Calculated properties

Within HSE06 (on a learned potential's structures, which DFT didn't relax again where its forces were small, with any size correction from that potential's own relaxations, and in HSE06's lattice), V5O6 (space group C2/m) (ion: Cu, by: interstitial, directions: 1) is found to have a migration barrier for interstitial Cu along the easiest path, by HSE06 of 3.31 eV.

SrLaPSe (space group P4/mmm) was studied in the study of doping limits (r²SCAN, against HSE06's band edges), where its p-type doping limit above the valence-band top equals 0.12 eV and its n-type doping limit below the conduction-band bottom equals -0.54 eV.

Within DFT-r2SCAN, Ba3YIn2O4 (space group P-42m) is found to have a density of 5.74 g/cm³, an energy above competing phases of 54 meV/atom, a cohesive energy of 5.07 eV/atom and a states at Fermi level of 0.07 per eV per atom.

chalcopyrite MgSnP2 was studied in DFT-HSE06, where its computed least direct gap equals 2.10 eV.

Within DFT-HSE06, CsAl3Si2F18 (space group P3m1) is found to have a computed band gap of 8.69 eV.

the Sc2CoGe6(001) surface (space group Cmce) was studied in BEEF-vdW, on RPBE's structures, where its adsorption energy of C by BEEF-vdW equals 3.81 eV, its adsorption energy of CH3 by BEEF-vdW equals 0.38 eV and its adsorption energy of C less that of CH3 by BEEF-vdW equals 3.44 eV.

potassium hexafluoroniobate(V) (space group Fm-3m) was studied in DFT-PBEsol, where its net moment equals 0.00 μB/atom.

Within DFT-r2SCAN, LiNi16Ge15 (space group Pm) is found to have an energy of formation of -0.25 eV/atom.

Ti3GeSi2 (space group Pnma) was studied in DFT-r2SCAN, where its density equals 4.99 g/cm³, its energy above competing phases equals 19 meV/atom, its cohesive energy equals 5.28 eV/atom and its states at Fermi level equals 0.22 per eV per atom.

CeScSb2 (space group R-3m) was studied in DFT-r2SCAN, where its energy of formation equals -1.24 eV/atom.

Within DFT-r2SCAN, BiIn2O3F3 (space group P-1) is found to have a bulk modulus of 110 GPa.

The (110) facet of (C16H17ONSe)(C16H17O2N) (space group P1) was studied in r²SCAN+D4, where its surface energy equals 0.10 J/m2.

Within optB86b-vdW, CuBeTe2 (space group P-4m2) is found to have a computed band gap of 0.00 eV.

TiNi (space group Pnma) was studied in DFT-r2SCAN, where its bulk modulus equals 158 GPa. Experimentally, TiNi (phase not stated) has a bulk modulus of 140 GPa.

Within r²SCAN+rVV10, Hg(HF)2(OH)F (space group P21/m) is found to have a density of 5.75 g/cm³, an energy above competing phases of 42 meV/atom and a cohesive energy of 3.09 eV/atom.

The (001) surface of InVO2F4 (space group P21/m) was studied in r²SCAN+rVV10 (remark: the crystal distorts in a learned potential), where its semilocal ionisation energy equals 9.80 eV and its semilocal electron affinity equals 6.14 eV.

Bi2MgO4 (space group P4/ncc) was studied in DFT-PBEsol, where its energy of formation equals -1.56 eV/atom.

Cu in dilute solid solution in Ti3N2 (space group Fddd) was studied in DFT-r2SCAN, where its heat of solution of Cu equals 2.74 eV, its heat of solution of Cu at saturation equals 2.76 eV, its change of volume by one atom of Cu equals 0.4 Å³ and its excess of the heat at saturation over that from the element equals 0.02 eV.

Within MS2, CaAu4ZnIn (space group I-4m2) is found to have a density of 12.62 g/cm³ and a states at Fermi level of 0.36 per eV per atom.

Within DFT-r2SCAN, Pr2Ni2I (space group P6_3/mmc) is found to have an energy of formation of -0.74 eV/atom.

Within DFT-r2SCAN, LiNbO3-type LiUO3 is found to have a computed least direct gap of 1.58 eV.

Within r²SCAN+rVV10, ordered Mg0.75Zn0.25In2S4 (space group Pm) is found to have a net moment of 0.00 μB/atom.

A F interstitial defect (F_i) in orthorhombic magnesium germanium nitride (space group Pna2_1) was studied in the study of a defect (r²SCAN, against HSE06's band edges, with one trapped carrier's self-interaction removed), where its defect's formation energy in mid-gap, under the growth that favours it equals 4.29 eV and its mid-gap cost of interstitial F from its element equals -1.05 eV.

Within HSE06 (on a learned potential's structures, which DFT didn't relax again where its forces were small, with any size correction from that potential's own relaxations, and in HSE06's lattice), BaTbMgFeO5 (space group P4mm) (ion: H, by: interstitial, directions: 1) is found to have a migration barrier for interstitial H along the easiest path, by HSE06 of 0.24 eV.